Simulation summary

SrIrSiGe2 in #42 was studied in rMS-RPBEl (remark: doubtful: it includes the strain energy of another functional's geometry), where its energy relative to the composition-weighted average of SrIrGe3 and SrIrSi3 in their I4mm forms equals 23.42 meV per atom.